According to r²SCAN and HSE06, Gd5O4(SeO3)2Br3 in C2/m has a static permittivity of 18.